DFT results

revPBE predicts that LuAP (R32) (remark: doubtful) has a hole mass (harmonic mean over directions) of 1.651 m_e. PBE predicts that a 2D sheet of In$_3$GaSe$_3$S (-1.5% biaxial strain in its plane) has a hole mass (harmonic mean over directions) of 0.298 m_e. RPBE gives lithium orthoantimonate (Pmn2$_1$) (remark: doubtful) a hole mass (harmonic mean over directions) of 3.140 m_e. PBE predicts that H$_2$TaNbO$_6$ (R3) has a hole mass (harmonic mean over directions) of 1.023 m_e. PBE predicts that GeSi$_2$O$_6$ (C2) (-2.4% uniaxial strain along [001], other dimensions held) (remark: doubtful) has a hole mass (harmonic mean over directions) of 3.304 m_e. GFN1-xTB (tight binding) gives ordered Ge$_{0.2}$Si$_{0.8}$ (C2/m) (+1% uniaxial strain along [010]) a hole mass (harmonic mean over directions) of 0.273 m_e, an energy relative to the unstrained cell of 0.799 meV/atom and a uniaxial stress, positive in tension of 1.135 GPa. PBEsol predicts that In2GaAlO6 (R3) (remark: doubtful) has a hole mass (harmonic mean over directions) of 1.592 m_e. mBJ gives ScYO3 (R3c) (-0.75% uniaxial strain along [0001]) (remark: doubtful) a hole mass (harmonic mean over directions) of 2.259 m_e. PBEsol predicts that ordered Ge$_{1.5}$Sn$_{1.5}$N$_4$ (Pm) (remark: doubtful) has a hole mass (harmonic mean over directions) of 2.605 m_e. PBEsol predicts that Cu4NBr (P-43m) (remark: doubtful) has a hole mass (harmonic mean over directions) of 1.005 m_e. PBEsol+SOC gives GaAl$_3$P$_2$As$_2$ (Pm) (+2.4% uniaxial strain along [001], other dimensions held) a hole mass (harmonic mean over directions) of 0.239 m_e. PBEsol predicts that trigonal lithium hexafluorozirconate (remark: doubtful) has a hole mass (harmonic mean over directions) of 2.186 m_e. LDA gives Na5Cl4Br (R-3m) (-2.4% biaxial strain in the (0001) plane) a hole mass (harmonic mean over directions) of 0.980 m_e, an energy relative to the unstrained cell of 4.019 meV/atom and a mean in-plane stress, positive in tension of -1.312 GPa. r2SCAN predicts that low clinoenstatite magnesium metasilicate (remark: doubtful) has a hole mass (harmonic mean over directions) of 6.159 m_e. TASK predicts that Zr3Sn3N8 (R3) (remark: doubtful) has a hole mass (harmonic mean over directions) of 2.369 m_e. RPBE gives Sn$_2$GeSiO$_8$ (C2) (remark: doubtful) a hole mass (harmonic mean over directions) of 4.243 m_e. PBE gives Pb$_2$TiSnO$_6$ (Pmm2) (+1.5% biaxial strain in the (100) plane) (remark: doubtful) a hole mass (harmonic mean over directions) of 0.677 m_e. PBE gives Mg3HgSTe3 (Pmm2) (+0.5% uniaxial strain along [100]) a hole mass (harmonic mean over directions) of 0.328 m_e. PBE gives ZrGeO4 (P-4m2) (remark: doubtful) a hole mass (harmonic mean over directions) of 1.641 m_e. PBE+U predicts that ZnMnTe2 (Cm) has a hole mass (harmonic mean over directions) of 0.306 m_e and a largest spin moment on one atom of 4.550 μB. PBEsol gives Hf$_2$ZrTiO$_8$ (Pmm2) (+1% biaxial strain in the (001) plane) a hole mass (harmonic mean over directions) of 2.506 m_e, an energy relative to the unstrained cell of 1.209 meV/atom and a mean in-plane stress, positive in tension of 0.981 GPa. LDA predicts that Y$_2$Ga$_3$N$_5$ (R$\bar{3}$m) has a hole mass (harmonic mean over directions) of 0.665 m_e. r2SCAN gives In$_2$Ga$_2$AlP$_5$ (R3m) (-2.4% biaxial strain in the (0001) plane) a hole mass (harmonic mean over directions) of 0.307 m_e, an energy relative to the unstrained cell of 14.96 meV/atom and a mean in-plane stress, positive in tension of -4.506 GPa. PBE+D3(BJ) gives AlBN2 (P-3m1) a hole mass (harmonic mean over directions) of 2.551 m_e.